[r2SCAN meta-GGA] AcHO [R-3m, #166]: bulk modulus B_0 = 78 GPa
[r2SCAN+rVV10] CsBaP [Pnma, #62]: bulk modulus B_0 = 24 GPa
[r2SCAN meta-GGA] K5AlO4 [Pca21, #29]: bulk modulus B_0 = 37 GPa
[r2SCAN meta-GGA] Ag2PdPtS4 [Pbam]: bulk modulus B_0 = 75 GPa
[r2SCAN meta-GGA] molybdenum oxytetrafluoride [I4, #79]: bulk modulus B_0 = 12 GPa
[r2SCAN+U] CoMnCr4O8 [F-43m, #216]: bulk modulus B_0 = 192 GPa
[r2SCAN+U] LiNiCr(PO4)2 [Pmn21]: bulk modulus B_0 = 131 GPa
[r2SCAN meta-GGA] ZrBeSi [P63/mmc, #194]: bulk modulus B_0 = 145 GPa
[r2SCAN meta-GGA] Li2AgBi [F-43m, #216]: bulk modulus B_0 = 44 GPa
[r2SCAN meta-GGA] Ba2Ag3InSn4 [P-4m2]: bulk modulus B_0 = 53 GPa
[r2SCAN+U] Li3MnF6 [P1, #1]: bulk modulus B_0 = 60 GPa
[r2SCAN+rVV10] Cs2MgSn [P63/mmc, #194]: bulk modulus B_0 = 11 GPa
[r2SCAN meta-GGA] Ti3TaFe8AlSi3 [Pm-3m, #221]: bulk modulus B_0 = 245 GPa
[r2SCAN meta-GGA] Ca3LaInO4 [I4mm, #107]: bulk modulus B_0 = 96 GPa
[r2SCAN+rVV10] TeS2O8 [C2, #5]: bulk modulus B_0 = 27 GPa
[r2SCAN+U] CdMnIn4O8 [F-43m]: bulk modulus B_0 = 148 GPa
[r2SCAN meta-GGA] CaPtSn [F-43m, #216]: bulk modulus B_0 = 77 GPa
[r2SCAN meta-GGA] Sc2Mg12N3 [R-3m]: bulk modulus B_0 = 58 GPa
[r2SCAN+rVV10] Ga2Al4Sb3As3 [C2]: bulk modulus B_0 = 66 GPa
[r2SCAN+rVV10] CoSiSe [P21/c, #14]: bulk modulus B_0 = 139 GPa
[r2SCAN+rVV10] Y4Sb3Te3 [P4mm, #99]: bulk modulus B_0 = 48 GPa
[r2SCAN meta-GGA] Ba3Al7Si16 [P-43n, #218]: bulk modulus B_0 = 71 GPa
[r2SCAN+rVV10] Na3BiSe3 [I-43m, #217]: bulk modulus B_0 = 19 GPa
[r2SCAN meta-GGA] half-Heusler TiFeSb: bulk modulus B_0 = 102 GPa
[r2SCAN+rVV10] TlBaGaTe5 [I4/mcm, #140]: bulk modulus B_0 = 31 GPa
[r2SCAN meta-GGA] V3Ni2SiO [Fd-3m, #227]: bulk modulus B_0 = 202 GPa
[r2SCAN+rVV10] hexagonal Bi2Ge2Te5 [P-3m1, #164]: bulk modulus B_0 = 35 GPa
[r2SCAN+rVV10] potassium diselenide [P-62m, #189]: bulk modulus B_0 = 19 GPa
[r2SCAN meta-GGA] Ti2SiN [R-3m, #166]: bulk modulus B_0 = 181 GPa
[r2SCAN+rVV10] Cs2HgSiTe4 [C2/c, #15]: bulk modulus B_0 = 19 GPa
[r2SCAN meta-GGA] PaB12 [P63/mmc, #194]: bulk modulus B_0 = 239 GPa
[r2SCAN meta-GGA] α-V2O5 [Pmmn]: bulk modulus B_0 = 65 GPa [expt.: bulk modulus = 50 GPa]